| Crystal | Symmetry | Case | Theory | Remark | Result |
|---|---|---|---|---|---|
| Ag2BeSiTe4 | I-4 | - | hybrid DFT (HSE06) | - | computed minimum direct band gap 1.90 eV; mass per unit volume 5.65 g/cm^3; formation energy ΔEcp relative to the most competing phases -9 meV atom⁻¹ |
| beta-Ge3N4 | P63/m | - | hybrid DFT (HSE06) | - | computed band gap 3.74 eV |
| Li2Ba6AgRe3N12 | P21/m | gap: own, wavelength: 193, period: 100, width: 30, height: 150 | r2SCAN with the gap of VASP's r2SCAN, with independent particles | - | real part of the film's complex refractive index at 193 nm 2.19; thin-film extinction coefficient (k) at λ = 193 nm 1.21 |
| WMnCs2N4 | No. 8 | - | DFT (r2SCAN) | the magnetic order is undecided | largest site-resolved magnetic moment 2.51 μ_B; magnetization 0.00 T; Fermi-level spin polarization magnitude 0.00 % |
| NbF3 | Pm-3m | - | DFT (r2SCAN) | - | transport spin polarization (negative if minority spins dominate) 100 %; smallest principal value of the plasma frequency tensor 2.71 eV; intraband plasma frequency maximised over crystal directions 2.71 eV; ρ0λ 21.3 10⁻¹⁶ Ω m²; ρλ along the best axis 21.3 10⁻¹⁶ Ω m²; ρ0λ along the worst transport axis 21.3 10⁻¹⁶ Ω m² |
| MoSi2-type Zr2Pd | I4/mmm | spin-orbit: if heavy | DFT (r2SCAN) | - | r2SCAN electron-phonon resistivity at 300 K in the lowest-resistivity direction, including any SOC correction 19.67 μΩ·cm; resistivity anisotropy ρ_max/ρ_min (r2SCAN, with any spin-orbit correction) 1.18; phonon contribution to the electrical resistivity at 77 K (Ziman formula) 3.91 μΩ·cm; r2SCAN phonon-limited temperature coefficient of resistivity α at 300 K with any correction for spin-orbit coupling 0.351 % per K; electron transport relaxation time τtr at 300 K (Drude model, r2SCAN, incl. any SOC correction) 11.3 fs; ħω_p (r2SCAN, incl. any SOC correction) 4.58 eV |
| CdHgMg2S4(110) | No. 111 | - | DFT (r2SCAN) | - | surface energy per unit area 0.51 J m-2 |
| In2YNdO6 | No. 157 | gap: G0W0 | derived from our DFT code (HSE06), and from the Bethe-Salpeter equation (on r2SCAN's bands, from G0W0's gap), with any spin-orbit correction | - | E_opt (lowest bright exciton, with any SOC correction) 3.92 eV |
| ScZn2NaO4 | No. 166 | temperature: 300 | Boltzmann equation in r2SCAN | - | average lattice thermal conductivity at 300 K from the Boltzmann transport equation with r2SCAN 12.87 W/m·K; lowest directional κL at 300 K (r2SCAN) 6.84 W/m·K; lattice thermal conductivity anisotropy κ_max/κ_min at 300 K (r2SCAN) 2.3; r2SCAN average phonon linewidth-to-frequency ratio at 300 K 1.9 %; Wigner coherence term as a fraction of the total lattice thermal conductivity at 300 K (r2SCAN, Boltzmann transport) 2.08 % |
| VO2H | No. 160 | - | r2SCAN+rVV10 | - | largest site-resolved magnetic moment 1.44 μ_B; magnetization 0.00 T; energy gain of the FM state over the most stable alternative spin configuration -12 meV per magnetic atom |
| DySc2Ru2Ir | P4/mmm | - | DFT (r2SCAN) | - | elastic shear modulus 65 GPa; Young's modulus E 171 GPa |
| RhSbAs | P21/c | gap: HSE06, wavelength: 365, period: 100, width: 30, height: 150 | an index that was given by hand | with an index that was given by hand | wire-grid transmission for the passed polarisation at 365 nm 58 %; real part of the film's complex refractive index at 365 nm 4.02; thin-film extinction coefficient (k) at λ = 365 nm 2.49 |